[r2SCAN+rVV10 with HSE06 band edges] GeSb2Te4 (0001)/V2O5 (001) junction (remark: this method missed its lab check): conduction band offset Ec(GeSb2Te4) − Ec(V2O5) = -0.18 eV